Bi2MgS4 in R-3m by r2SCAN+rVV10 => elastic constant (C11) 102 GPa, elastic constant (C12) 34.2 GPa, elastic constant (C13) 20.0 GPa, elastic constant (C33) 43.5 GPa, elastic constant (C44) 17.6 GPa, elastic constant (C14) 5.5 GPa
Sr2Pd2Sn in C2/c, monoclinic by DFT (r2SCAN) => elastic constant (C44) 19.0 GPa, elastic constant (C55) 28.8 GPa, elastic constant (C66) 23.8 GPa, elastic constant (C15) -7.9 GPa, elastic constant (C25) 2.1 GPa, elastic constant (C35) -5.2 GPa
Dy4Ni13C4 in Cmmm, orthorhombic by DFT (r2SCAN) => elastic constant (C44) 58.2 GPa, elastic constant (C55) 56.1 GPa, elastic constant (C66) 82.8 GPa
Li8TaO6 in P-1, triclinic by DFT (r2SCAN) => elastic constant (C45) 3.3 GPa, elastic constant (C46) -17.3 GPa, elastic constant (C56) 2.0 GPa